First-principles data

crystal & space group & system & method & remark & result \\
\hline
gaseous InH3(PMe3) & - & name: trihydrido(trimethylphosphine)indium & ωB97X-D3(BJ) & - & In-H distance (center to ligand) 1.739 Å; In-P distance 2.613 Å; H-In-H angle 118 degrees; H-In-P angle 99 degrees \\
alpha-quartz silica & P3221 & interstitial copper atom (Cu_i), charge +2, spin 1/2, about C1 symmetry, nucleus: Cu with 4 O at 1.89 to 2.26 Å, part of the defect and with the most spin & DFT-HSE06 & transition-metal guests' couplings missed their lab check; much of the isotropic part may be the PAW potential's error; the orbital term is left out, and may be large & isotropic ⁶³Cu hyperfine coupling a 128 MHz \\
Bi on W's site in free-standing monolayer 2H-WS2 & - & - & rev-vdW-DF2 & such values missed their lab check & transition level above valence band (-1/-2) 2.24 eV; transition level below conduction band (-1/-2) -0.38 eV; transition level relative to the vacuum level (-1/-2) -3.69 eV \\
amorphous indium gallium zinc oxide with an atomic ratio of In:Ga:Zn = 2:1:1 & - & In atom (bonded to 5 O at 2.07 to 2.28 Å), undefected host, quenched structure no. 4 & DFT-r2SCAN & such values missed their lab check, which had only other elements; a learned potential made the glass & quadrupole coupling C_Q of ¹¹⁵In -194 MHz; field-gradient asymmetry η 0.55 \\
substitutional F on the O site in amorphous In-Ga-O (In:Ga = 1:1) & - & at an O site with original bond lengths of 1.84 and 1.84 Å (Ga–O) and 2.18 Å (In–O) & HSE06 (relaxed in HSE06) & a learned potential made the glass; not checked against measurements; one site in one model & reaction energy of filling the O vacancy (negative if favourable) (from ½F2, charge 0 when empty and +1 when filled, Fermi level at the conduction band minimum) -4.26 eV; reaction energy of filling the O vacancy (negative if favourable) (from ½F2, charge +2 when empty and +1 when filled, Fermi level at the conduction band minimum) -4.03 eV \\
amorphous Al2O3 with 7.2 OH per nm² & - & butyltrihydroxysilane adsorbed, 1.11 nm² cell & ωB97M-V//r²SCAN+rVV10 & not checked against measurements; one patch of a glass that a learned potential made; the slab has a lower form & molecular adsorption energy (negative if bound) -2.02 eV \\
dissociative ionization of gas-phase BH2(NCO) by electron impact to give BH(NCO)⁺ + H + 2e⁻ & - & - & B2GP-PLYP-D3(BJ)//ωB97X-D3(BJ) & not checked against measurements & thermochemical threshold energy at 0 K 11.22 eV \\
gas-phase insertion pathway from SiCl(CH3)3 + SiH2 to CH3SiH2SiCl(CH3)CH3 & - & - & CCSD(T)//ωB97X-D3(BJ) & - & reaction enthalpy at 298 K -207.7 kJ/mol \\
fragmentation of a free Se(SiH3) molecule into SiH3⁺ + Se⁻ by inelastic electron scattering & - & - & r²SCAN-D4//ωB97X-D3(BJ) & not checked against measurements & thermochemical threshold energy at 0 K 9.44 eV \\
C_S + V_S (same atomic plane) in a free-standing 2H-MoS2 ML & - & - & r²SCAN+rVV10 & such values missed their lab check & transition level above valence band (+1/0) -0.21 eV; transition level below conduction band (+1/0) 1.98 eV; transition level relative to the vacuum level (+1/0) -6.37 eV; transition level above valence band (0/-1) 1.11 eV; transition level below conduction band (0/-1) 0.66 eV; transition level relative to the vacuum level (0/-1) -5.05 eV \\
O/TiN(111) (1 ML in bulk-continuation N sites, 1/3 of the O present as OH) & - & Mo atom (in C8H27MoN4; bonded to 4 N, and to O of the surface) of reacted Mo(NMe2)4 (turned into C8H27MoN4 (with H3 from the slab, on O)), areal coverage of 1.08 per square nanometer & r²SCAN+rVV10 & an idealized termination; other products may be lower & shortest bond length Mo-N 1.96 Å; longest bond length Mo-N 2.28 Å; bond length Mo-O (to the surface) 2.15 Å; height above the adsorbate-free surface's top heavy atom 2.3 Å \\
amorphous indium gallium zinc oxide with an atomic ratio of In:Ga:Zn = 2:1:2 & - & Ga atom (with a share of the trapped electrons; neighbours O at 1.86, 1.90 and 1.92 Å; nearest metal In at 2.59 Å; 2.45 Å from the defect) at interstitial H (charge -1; as a hydroxyl; nearest metals Zn at 2.3 Å, Ga at 2.5 Å, Ga at 2.5 Å, Zn at 2.6 Å and Zn at 2.8 Å) & DFT-r2SCAN & a learned potential made the glass; metals trap two of the electrons, and in HSE06 such forms are almost never as stable as charge +1 & gain of s electrons in the atom's sphere (relative to the same atom without the defect) 0.10 \\
Pca2_1 HfO2 (100) slab in vacuum (2 cation layers) & - & polar axis [001], H2O-covered surfaces (2 H2O/25 Å² each) & one-shot HSE06 on r²SCAN+rVV10 orbitals and geometries & the same calculation in r2SCAN+rVV10 missed its lab check & surface energy (mean of both faces, relative to the crystal and free H2O at 0 K) 0.03 J/m2 \\
reaction cyclo[CCHCHCHCH]* → CHCHCHCHC* on Si-terminated ZrSi2(021) (axes c < a < b) & - & - & rev-vdW-DF2 & not checked against measurements & reaction energy (each species adsorbed separately) 0.36 eV \\
gas-phase dissociation PH2(iPr) → PH2 + iPr & - & - & ωB97M-V//ωB97X-D3(BJ) & not checked against measurements & bond dissociation energy at 0 K 2.84 eV \\
V_O in a-InGaZnO4 & - & 168-atom supercell, sample 2, E_F at the CBM, referenced to ½O2 & DFT-r2SCAN & a learned potential made the glass; not checked against measurements & formation energy at the most stable site (charge +2) 1.93 eV; formation energy at the most stable site (charge 0) 2.94 eV \\
gaseous Sn(acac)2 & - & name: bis(acetylacetonato)tin & PBE0-D3(BJ)//ωB97X-D3(BJ) & not checked against measurements & vertical ionization energy 8.17 eV; adiabatic ionization energy 7.33 eV; adiabatic electron affinity 0.43 eV; anion vertical detachment energy 1.02 eV \\
Cd + In system (two neutral atoms in free space) & - & zero of energy at infinitely separated atoms, lowest electronic state obtained & scalar-relativistic PBE0 & not checked against measurements & interaction energy (0.8 Å apart) 658.8 eV; interaction energy (0.9 Å apart) 415.7 eV; interaction energy (1 Å apart) 270.2 eV; interaction energy (1.1 Å apart) 178.6 eV; interaction energy (1.2 Å apart) 116.8 eV; interaction energy (1.3 Å apart) 75.81 eV \\
AlN(0001) surface with 75% of the surface Al sites terminated by NH2 and 25% by NH3 & - & band of the antisymmetric N-H stretch of hydrogen-bonded NH3 bonded to Al (3 modes per cell), lateral cell size 1.0 nm² & DFT-PBEsol & not checked against measurements; the slab has an unscreened polarization field; rough, from few k-points & infrared intensity (per cell, summed over both in-plane directions) 2800 km/mol \\
amorphous SiO2 on β-Ga2O3(010) & - & O atom (bonded to 1 Si at 1.65 Å and 2 Ga at 1.93 to 1.99 Å; 0.8 Å into the β-Ga2O3 from the interface) in a stack & PBEsol ΔSCF on HSE06 geometries & atoms' shifts narrowly missed their lab check; one small model of the interface & core-level O 1s binding-energy shift (relative to the mean line inside the β-Ga2O3) 1.30 eV; initial-state part of the O 1s shift (relative to the mean line inside the β-Ga2O3) 0.78 eV; final-state (screening) part of the O 1s shift (relative to the mean line inside the β-Ga2O3) 0.52 eV \\
bare (100)-oriented silicon surface with asymmetric dimers in a primitive (2×2) pattern & - & Al atom (in C2H6Al; bonded to 2 C, and to 2 Si of the surface) of reacted AlMe3 (split into C2H6Al (on Si) and CH3 (on Si)), areal coverage of 0.85 per square nanometer & PBEsol ΔSCF on r²SCAN+rVV10 geometries & not checked against measurements; other products may be lower & core-level Al 2p3/2 binding-energy shift (relative to Al bonded to 3 C in gaseous AlMe3) -2.05 eV \\
surface reaction Al(CH3)I2* → Al(CH3)I* + I* on the Al-terminated γ-TiAl(110) surface & - & - & optB88-vdW//rev-vdW-DF2 & this method puts whole depositions too far uphill & reaction energy (each species adsorbed separately) 0.02 eV \\
near-interfacial V_O in an amorphous HfO2/InGaZn4O7 bilayer, both layers amorphous & - & 2.9 Å into the amorphous InGaZn4O7 from interface 2, total charge 0, reaction: the O vacancy + H2 → 2 H on its cations & r²SCAN+rVV10 & one path at one site in one model; not checked against measurements & energy of the transition state relative to the neutral site alone and H2 in the gas 0.90 eV; energy of the final state relative to the neutral site alone and H2 in the gas -0.50 eV \\
Mo(CO)3 surface species on a Mo3Si(110) slab with silicon termination & - & - & rev-vdW-DF2 & - & shortest bond from adsorbate Mo to surface Si 2.61 Å; shortest bond from adsorbate Mo to surface Mo 2.70 Å; Mo-C bond length within the adsorbate 2.01 Å; C-O bond length within the adsorbate 1.16 Å \\